Calculations on a surface Hf atom (bonded to 6 O, and to N of the adsorbate; 1.9 Å below the adsorbate-free surface's top heavy atom) beside reacted Sn(NMe2)4 (turned into C8H25N4Sn (with H from the slab, on Hf and O)) on hydroxyl-terminated monoclinic HfO$_{2}$ ($\bar{1}$11) (terminal OH: 2.3 nm⁻², bridging OH: 2.3 nm⁻², H$_{2}$O: 2.3 nm⁻²) (adsorbed at an areal density of 0.76/nm²) with r2SCAN on r2SCAN+rVV10 geometries (remark: other products may be lower) yield a ground-state Bader charge of Hf of 2.65 e and an atoms-in-molecules (AIM) charge on Hf with the core vacancy present and its charge counted of 2.76 e. With HISS, we obtain for Ga$_\text{In}$–V$_\text{In}$ in bixbyite diindium trioxide (on In bonded to 6 O at 2.19 Å on average and In bonded to 6 O at 2.19 Å on average, magnetization 1 μB per cell at charge 0 and 0 μB per cell at charge -1) (remark: the host also self-traps holes; from an extrapolated curve; such barriers missed their lab check, and real ones can be far lower) a classical hole-capture energy barrier from the crossing of the configuration-coordinate curves, initial charge -1 of 0.24 eV. Calculations on COOH adsorbed on Ir(211) precovered with 1.6 hfac per nm² (1.82 nm² cell, hfac: hexafluoroacetylacetonate) with r2SCAN+rVV10//rev-vdW-DF2 (remark: the same calculation in rev-vdW-DF2 missed its lab check on clean surfaces; the clean surface's cell may differ in width) yield a ΔΔE_ads vs. clean surface (positive = weaker binding) of -0.15 eV. Calculations on the band of the rock of NH2 bonded to Si (mixed with the motion of the slab's own bonds; one mode per cell) at the reacting site before the step N-Hf(NH2)(NMe2)2* + NH3 → N-Hf(NH2)2(NMe2)* + HNMe2 (earlier: Hf(NMe2)4 binds at N-H and loses NMe2 as HNMe2, then NH3 replaces the grafted group's NMe2 with NH2, releasing HNMe2) on NH$_{2}$/NH-terminated β-Si$_{3}$N$_{4}$(0001) (6.0 NH$_{2}$ nm⁻², 6.0 NH nm⁻²) (1.5 nm² surface cell) with rev-vdW-DF2 (remark: such values missed their lab check in r2SCAN+rVV10) yield a harmonic wavenumber of 937 cm⁻¹. Calculations on Ar$_\text{i}$ in α-quartz germanium(IV) oxide (each chemical potential set to the energy per atom of the pure element) with rev-vdW-DF2 with HSE06 band edges (remark: a lower state may be missing; not checked against measurements) yield a defect formation energy with E$_{F}$ halfway between the VBM and CBM of 2.54 eV and a preferred defect charge q with the electron chemical potential at mid-gap of 0.00 e. Calculations on Co at the coincidence interface of Ir(111) with TiN(001) (one solute atom per 1.02 nm², matched at 16:11 surface cells, rotated by 4.3°, TiN strained by 3.6% and 0.3%) with r2SCAN (remark: not checked against measurements; an idealized interface, with no sites tried inside the TiN) yield a ΔE$_{seg}$^s, bulk Ir substitutional site → Ir fracture surface (negative if segregation is favored) of -0.28 eV. Calculations on As$_\text{Si}$–Be$_\text{Si}$ in 4H-carborundum (space group P6$_{3}$mc, no. 186) (charge-state-specific ground-state geometry) with HSE06 (remark: not checked against measurements) yield a lowest eigenvalue of the elastic dipole tensor in charge state -1, with the Fermi level at the VBM (positive for lattice expansion) of -0.2 eV, an elastic dipole tensor, middle principal component, q = -1, E$_{F}$ at VBM, positive if the defect expands the lattice of -0.1 eV and a P$_{max}$(q = -1, E$_{F}$ = E$_{VBM}$), largest eigenvalue of the elastic dipole tensor (positive = expansion) of 3.8 eV. With LAK on r2SCAN geometries, we obtain for an O atom (bonded to 2 Ga and 1 Zn; 3.15 Å from the defect) at an O vacancy (charge 0; the missing O was bonded to 1 Ga and 2 Zn; nearest metals Zn at 1.3 Å, Ga at 1.6 Å, Zn at 1.7 Å, Zn at 3.4 Å and Ga at 3.5 Å) in gallium zinc oxide (amorphous, 1 Ga per 2 Zn) (remark: such values missed their lab check; a learned potential made the glass) a ¹⁷O quadrupolar coupling constant C_Q of 4.26 MHz. With r2SCAN+rVV10 on rev-vdW-DF2 geometries, we obtain for an ordered monolayer of the sulfonic acid C10H5F17O3S (R-SO3H → RSO3* + H*, R = 1H,1H,2H,2H-perfluorodecyl, H* on a surface anion) on bare (001) surface of the monoclinic polymorph of ZrO$_{2}$ (areal density 1.86 nm⁻², 1-molecule supercell) (remark: this kind of calculation missed its lab check; such changes were mostly too negative; the surface may rebuild to a lower form; includes a rearrangement of the surface) a Φ$_{coated}$ − Φ$_{uncoated}$ (step in E$_{vac}$ at zero band bending) of -0.30 eV. Calculations on vacancy-mediated migration of antimony in TaC (tantalum(IV) carbide) (space group Fm$\bar{3}$m, no. 225) (substitutional on the C site, paired with V_C) with optB86b-vdW on r2SCAN geometries (remark: the same calculation in r2SCAN missed its lab check; may not be converged with the cell's size) yield a diffusion activation energy at constant vacancy concentration of 3.43 eV. With ωB97M-V/C-PCM//B3LYP-D4, we obtain for the attack of aqueous F⁻, accompanied by NH$_{4}$⁺, on SiO$_{2}$ (modeled by the Si(OSiH$_{3}$)$_{2}$(OH)-OH cluster) with rupture of the Si–O bond (reactants plus 3 explicit H2O, preformed etchant complex conc. 1 M, associative mechanism) (remark: this method missed its lab check) a Gibbs free energy barrier at 25 °C (largest rise from the reactants or any preceding minimum) of 58.1 kJ/mol and a decadic logarithm of the Eyring–Polanyi rate per bond in s⁻¹ at 25 °C with the pre-formed etchant complex at 1 mol dm⁻³ of 2.6. With DD-r2SCAN, we obtain for Te$_\text{As}$–V$_\text{As}$ in AlAs (aluminium arsenide) (charge-state-specific ground-state geometry) (remark: the pair may not be bound; not checked against measurements) a relaxation volume for q = +2, E$_{F}$ at the VBM of 3.6 Å3, a relaxation volume at charge +2, Fermi level at the bottom of the conduction band of -2.2 Å3, a (dE_f/dε_∥)_min over orientations, (001) biaxial strain, tension positive, q = +2, E$_{F}$ = E$_{VBM}$ of -39 meV/%, a biaxial strain coefficient of the defect formation energy ((001) plane, tensile positive), highest value over all orientations, charge state +2, Fermi energy at the valence-band edge of 23 meV/%, a minimum ∂E$_{form}$/∂ε over orientations, uniaxial tension along [110] with lateral relaxation, charge state +2, Fermi level at E$_{v}$ of -31 meV/% and a strain coefficient of the formation energy (tension positive) for uniaxial loading along [110] with free lateral relaxation, most positive over orientations, charge +2, Fermi level at E$_{V}$ of 54 meV/%. Calculations on a loss peak (mostly the antisymmetric C-H stretch of CH3 bonded to Si) in the infrared difference spectrum (after less before, reacting groups only, field normal to the surface, 20 cm-1 line width) of the step O-SiMe3* + AlMe3 → O-AlMe2* + SiMe4 (earlier: SiMe3(NMe2) binds at O-H and loses NMe2 as HNMe2) on α-cristobalite SiO2(101) with 4.9 single silanols per nm² (1.6 nm² cell) with r2SCAN+rVV10 (remark: not checked against measurements; the product may have lower forms) yield a decrease in IR intensity per cell (single-line equivalent, matched by peak height) of 16 km/mol. Calculations on the reaction Ru(Me-amd)2(CO)2* → Ru(CH3NC(CH3)NCH2)(Me-amd)(CO)2* + H* on Ru(10-15) precovered with 11.8 H per nm² (1.69 nm² cell, Me-amd: N,N'-dimethylacetamidinate) with rev-vdW-DF2 (remark: this method missed its lab check on clean surfaces' barriers; it binds differently on the clean surface) yield a difference in gas-referenced transition-state energy between the covered and clean surfaces (covered − clean) of 1.62 eV. Calculations on Cr$_\text{In}$ in InAl$_{3}$As$_{4}$ (space group P$\bar{4}$3m, no. 215) (ordered alloy) with r2SCAN yield a shortest Cr–As separation, defect charge -2 of 2.52 Å and an off-center displacement of Cr (charge state -2) of 0.01 Å. Calculations on the cyclo[C(CH$_{3}$)(NCH$_{3}$)N(CH$_{3}$)SiH$_{2}$]* → cyclo[C(CH$_{3}$)(NCH$_{3}$)N(CH$_{3}$)SiH]* + H* step on NiSi(010) (mixed Ni/Si termination, axes b < a < c) with harmonic transition-state theory on RPBE//rev-vdW-DF2 (remark: a bond is so stretched that an adsorbate may be little more than its pieces; no saddle, as the path falls straight to the products) yield a lg(k$_{fwd}$/s⁻¹) at 200 °C of 13.0, a lg(k$_{fwd}$/s⁻¹) at 300 °C of 13.1 and a lg(k$_{fwd}$/s⁻¹) at 400 °C of 13.1. With r2SCAN, we obtain for the O atom (of those within 4 Å) whose 1s level changes most at an O vacancy (charge 0) in indium zinc oxide (amorphous, 2 In per 1 Zn) (remark: such values missed their lab check; a learned potential made the glass; some sites may ionize in a larger cell; some sites aren't minima in HSE06; some sites include a lasting rearrangement of the glass) a mean absolute ¹⁷O NQCC (C_Q) of 23 oxygen sites of 3.36 MHz, a minimum magnitude of the ¹⁷O quadrupolar coupling constant C_Q over 23 sites of 1.12 MHz, a ¹⁷O NMR quadrupolar coupling magnitude abs(C_Q), highest of 23 sites of 5.68 MHz, a site-to-site variation in the absolute ¹⁷O quadrupole coupling constant C_Q (1σ, 23 sites) of 1.51 MHz, a mean magnitude of the nuclear quadrupole coupling constant C_Q of ¹⁷O over the 7 sites bonded to 3 In of 5.09 MHz and an average absolute ¹⁷O quadrupole coupling constant C_Q for the 6 sites where O is bonded to 3 In and 1 Zn of 2.38 MHz. Calculations on Al on C's site next to Be on C's site in C (space group Fd-3m) (charge 0, spin 1/2, about Cs symmetry, nucleus: C with 3 C at 1.50 to 1.53 Å and 1 Al at 1.87 Å, 2.78 Å from the atom with the most spin, mean of 2 alike) with DD-PBE0 on HSE06 geometries yield a ¹³C Fermi contact term a of 19.0 MHz, an axial component b of the carbon-13 hyperfine tensor (A∥ = a + 2b) of 9.30 MHz and an integrated spin magnetization in the atom's Voronoi volume of 0.076 electrons. Calculations on the aqueous conversion of [Pb(C2O4)(OH)(H2O)]⁻ (distorted seesaw, singlet, ligand bound by 2 carboxyl O) to [Pb(C2O4)(OH)]⁻ (trigonal pyramidal, singlet, ligand bound by 2 carboxyl O) (balanced by liquid water; ligand, in any protonation state: oxalate) with r2SCAN-D4/SMD//B3LYP-D4 with no outer waters (remark: not checked against measurements) yield a ΔG° at 25 °C of -5.8 kJ/mol. Calculations on the reactant complex of the gas-phase protolysis Pt(MeCp)(CH3)2Cl + HCl → Pt(MeCp)(CH3)Cl2 + CH4 (spin multiplicity 1) with r2SCAN-D4//ωB97X-D3(BJ) (remark: not checked against measurements) yield an enthalpy relative to the separated reactants at 298 K of -35.5 kJ/mol. With DD-r2SCAN + one-dimensional multiphonon theory with HSE06 coupling, we obtain for Mn$_\text{Sn}$ in rutile tin(IV) oxide (space group P4$_{2}$/mnm, no. 136) (total magnetic moment 3 μB for q = 0 and 4 μB for q = -1) (remark: from an extrapolated curve; such values missed their lab check badly, and real capture can be far faster) a σ$_{n}$ (direct multiphonon, 300 K, q = 0) of 3.4e-15 cm². With RPBE//rev-vdW-DF2, we obtain for H$_{2}$* → 2 H* on EtCp-precovered Mo(110) (2.3 EtCp/nm²) (supercell area of 1.75 nm²) (remark: the saddle has no imaginary mode on a rigid slab; the saddle is mainly another motion than the bond's breaking) an E$_{a}$,rev (from separately adsorbed products) of 1.07 eV and an E$_{TS}$ relative to the gas-phase reactant of 0.29 eV. Calculations on bond cleavage in SiH$_{2}$I$_{2}$* yielding SiH$_{2}$I* and I* on the Co/Si-terminated (100) facet of CoSi decorated with Si adatoms at 13.7 nm⁻² (supercell area of 1.17 nm²) with rev-vdW-DF2 (remark: this method missed its lab check on clean surfaces' barriers; it binds differently on the clean surface) yield a difference in gas-referenced transition-state energy between the covered and clean surfaces (covered − clean) of 2.06 eV. Calculations on GeTe (germanium(II) telluride) (space group R3m, no. 160) (polar rhombohedral structure, shear on the (01$\bar{1}$$\bar{1}$) plane along [10$\bar{1}$1], other stress components relaxed) with r2SCAN yield a frequency of the softest non-translational phonon mode in a small supercell under 3.9% shear strain (negative values denote imaginary modes) of 1.48 THz. Calculations on Al$_\text{Si}$–La$_\text{Hf}$ in zircon-type hafnium(IV) silicate (charge -1, spin 1/2, about C1 symmetry, nucleus: O with 1 Al at 1.69 Å, 1 Hf at 2.02 Å and 1 La at 2.35 Å, 2.47 Å from the atom with the most spin) with HSE06 yield a ¹⁷O HFC principal value A$_{ii}$ (lowest in magnitude) of 11.4 MHz, an intermediate-magnitude principal value of the ¹⁷O hyperfine tensor of 11.7 MHz, a ¹⁷O A-tensor eigenvalue of largest magnitude of -46.9 MHz and a core-polarization contribution to the ¹⁷O isotropic hyperfine coupling constant of 16.4 MHz. With r2SCAN with semicore states, we obtain for an O atom (bonded to 3 Ga at 1.86 to 1.93 Å) (the higher in coupling of 2 such) in amorphous Ga-Zn oxide (Ga:Zn = 5:1) (defect-free, quenched sample 7) (remark: such values missed their lab check; a learned potential made the glass) a ¹⁷O quadrupolar coupling constant C_Q of 4.88 MHz. Calculations on an As vacancy near the interface of Al2O3 on In0.5Ga0.5As(110) (7.1 Å into the In0.5Ga0.5As from interface 1, the upper (110) face of In0.5Ga0.5As against Al2O3, at a site bonded to 2 Ga + 2 In) with HSE06 (remark: one site in one model; one charge is only metastable; includes a wider rearrangement of the stack; this method missed its lab check) yield a Fermi level above the amorphous Al$_{2}$O$_{3}$ VBM at which charge states -1 and -3 have equal formation energy of 5.11 eV, a (-1/-3) charge transition level below the CBM of amorphous Al$_{2}$O$_{3}$ of 0.33 eV, a thermodynamic charge transition level ε(-2/-3) referenced to the In$_{0.5}$Ga$_{0.5}$As valence band maximum of 1.02 eV, a conduction band minimum of In$_{0.5}$Ga$_{0.5}$As minus the (-2/-3) charge transition level of -0.50 eV, a Fermi level above the amorphous Al$_{2}$O$_{3}$ VBM at which charge states -2 and -3 have equal formation energy of 5.05 eV and a (-2/-3) charge transition level below the CBM of amorphous Al$_{2}$O$_{3}$ of 0.39 eV. Calculations on one Cr atom on unsupported 1H-MoS$_{2}$ monolayer at 2% biaxial tensile strain with a closest pair of S vacancies split between the two faces (at its final position after adsorption) with r2SCAN+rVV10 yield a q$_{Bader}$(Cr) of 0.73 e, an atomic moment of chromium by Hirshfeld analysis of 4.18 Bohr magnetons, a total spin moment M$_{tot}$ of 4 Bohr magnetons and a shortest Cr–Mo distance d$_{min}$ of 2.70 Å. Calculations on SiH3 adsorbed on Ni-terminated δ-Ni2Si(100) (axes b < a < c) precovered with 13.4 Si per nm² (1.05 nm² cell) with rev-vdW-DF2 (remark: the surface itself rearranges) yield a shortest Si-Si bond length at the adsorbate/surface interface of 2.36 Å and a maximum Si-H bond length within the adsorbate of 1.50 Å. Calculations on the 60 Ga atoms in indium gallium oxide (amorphous, 1 In per 5 Ga) (defect-free, melt-quenched sample 5) with LAK on r2SCAN geometries (remark: such values missed their lab check; a learned potential made the glass) yield a mean abs(C_Q) of Ga-71 over all sites of 17.6 MHz, a mean absolute value of C_Q (eQV_zz/h) for ⁷¹Ga in the 34 GaO4 units of 17.2 MHz and a mean absolute value of C_Q (eQV_zz/h) for ⁷¹Ga in the 25 GaO5 units of 17.2 MHz. With r2SCAN, we obtain for Si diffusion along the coincidence interface of Mo(001) with TiN(001) (8:9 coincidence cell, rotation angle 45°, TiN strained by -0.7% and -0.7%) (remark: this method missed its lab check; an idealized interface) a ΔE$_{seg}$ (reference: most stable solute site in bulk Mo, negative = segregation favored) of -1.86 eV. With PBEsol, we obtain for Cu diffusion along the coincidence interface of Ru(0001) with β-Si3N4(0001) (25:3 coincidence cell, rotation angle 30°, Si$_{3}$N$_{4}$ strained by 2.6% and 2.6%) (remark: the same calculation in r2SCAN missed its lab check; an idealized interface) a [2$\bar{1}$$\bar{1}$0] diffusion activation energy, migration plus any defect formation of 3.19 eV, a [01$\bar{1}$0] diffusion activation energy, migration plus any defect formation of 3.19 eV, a minimum activation energy over directions, referenced to bulk diffusion of -1.84 eV and a lowest grain-boundary diffusion activation energy relative to bulk, including the segregation energy of -2.79 eV.